rhombohedral Li3Pd3Tl2 (R3m) by r2SCAN => computed energy gap 0.00 eV
rhombohedral Bi2GaSe4 (R-3m) by optB88-vdW => magnetization M 0.00 μB/atom
CaGaN (P4/nmm), neutral Ga vacancy by r2SCAN => change in total cell magnetization due to one vacancy 0.00 μB
orthorhombic SrTiSi2O7 (Cmcm) by r2SCAN => electron polaron level depth (E_CBM − ε_pol) 2.24 eV, energy gain on self-trapping of an excess electron 1.04 eV, electron self-trapping energy at a metal or metalloid site 1.04 eV
(10-13)-oriented hexagonal Hf2ZrB6 surface (P6/mmm) by r2SCAN => r²SCAN adsorption energy of H -1.14 eV, r²SCAN adsorption energy of N -1.78 eV, r2SCAN adsorption energy of H relative to that of N 0.64 eV
Ca2PI (R-3m) by r2SCAN+rVV10 => shear modulus 25 GPa, Young's modulus E 62 GPa
RbCu4Se3 (P4/mmm) by r2SCAN+rVV10 => magnetization M 0.00 μB/atom
orthorhombic CuHg2InSe4 (Pmn2_1) by r2SCAN => enthalpy of formation -0.41 eV/atom
orthorhombic Ac3AlSe6 (Cmc2_1) by r2SCAN+rVV10 => magnetization M 0.00 μB/atom
monoclinic CdZn2Te3 (Cc) by HSEsol => computed energy gap 1.94 eV
cubic Ta6SnSb (Pm-3) by r2SCAN => shear modulus 72 GPa, Young's modulus E 194 GPa
tetragonal Cu4Ag3 (I4/mmm) by r2SCAN => shear modulus 33 GPa, Young's modulus E 92 GPa
trigonal Ge2As2Se5 (P-3m1), point defect Cd_As by a hydrogen-like model (on r2SCAN+rVV10's band mass) (remark: a hydrogen-like estimate) => acceptor level position above Ev 0.00 eV, deepest defect level measured from the nearest band edge 0.00 eV
rhombohedral B6O (R-3m) by HSE06 => computed energy gap 2.82 eV
orthorhombic HgCd4S5 (Cmc2_1) by r2SCAN => enthalpy of formation -0.69 eV/atom
(100)-oriented monoclinic Pd6Pt3Ga surface (P2_1/m) by r2SCAN => surface energy per unit area 1.71 J m-2
(221)-oriented Cu3Au-type MgPt3 surface by PBEsol => workfunction 4.73 eV
tetragonal Y2GeS (I4_1/amd) by r2SCAN => enthalpy of formation -1.73 eV/atom
AuCu3-type ThSn3 by r2SCAN+rVV10 => bulk modulus B 78 GPa
monoclinic Ba2V3O9 (P2_1) by r2SCAN+U => enthalpy of formation -2.85 eV/atom
(010)-oriented orthorhombic HfB surface (Cmcm) by r2SCAN => surface energy per unit area 1.92 J m-2
(3-2-12)-oriented rhombohedral Hf3Rh4 surface (R-3) by r2SCAN => surface energy per unit area 1.98 J m-2
tetragonal Si3C (P-4m2) by r2SCAN+rVV10 => enthalpy of formation 0.25 eV/atom
orthorhombic Nb5B6 (Cmmm), In as a dilute alloying solute by r2SCAN => indium heat of solution 3.01 eV, solution energy of In at the solubility limit 3.01 eV, ΔV per In atom 2.8 Å³
inverse spinel Zn2SnO4 (Imma), temperature: 300, carriers: electrons, doping: 19 by r2SCAN's bands with HSE06's correction to the gap (with spin-orbit coupling) => bandgap calculated with spin–orbit coupling (SOC) 2.86 eV
tetragonal HfNi4P2 (P4_2/mnm), non-spin-polarized by r2SCAN => average volume per atom 11.9 Å3/atom
wulfenite (PbMoO4) by r2SCAN => enthalpy of formation -1.97 eV/atom; vs measured: formation enthalpy = -1051.9 kJ/mol (wulfenite, 298.15 K)
Mn3Ge2 (R-3m) by r2SCAN => bulk modulus B 72 GPa
ThOSe (P4/nmm), (001) surface by band alignment (HSE06, as a correction to r2SCAN+rVV10) => minimum band offset relative to CdTe (HSE06) -0.71 eV, HSE06 hole injection barrier from CdTe at the lowest-energy surface 0.69 eV, electron injection barrier from CdTe at the most stable face (HSE06) -0.71 eV
(211)-oriented famatinite InGa3As4 surface by r2SCAN => surface energy per unit area 0.79 J m-2
beta-CdP2, point defect C_i by r2SCAN => relaxation volume of one C interstitial 9.6 Å³, change in total magnetization of the cell upon insertion of one C atom 0.00 μB
Co2BeB2 (P4/mbm) by r2SCAN => elongation of the Wulff shape 1, flatness of the equilibrium crystal shape 1.3, average surface energy of the equilibrium crystal shape 1.95 J m-2, formation energy ΔEf for a 5 nm crystallite -0.148 eV/atom, sphericity of the Wulff shape 0.88